Calculated properties

chlorine replacing nickel at a Σ5 (310)[001] symmetrical tilt boundary in CsCl-structured NiAl, solute coverage 1.29 atoms/nm² by r2SCAN meta-GGA (remark: not checked against measurements) → E_seg (best site, relative to the matching site in bulk NiAl, negative if bound) -2.00 eV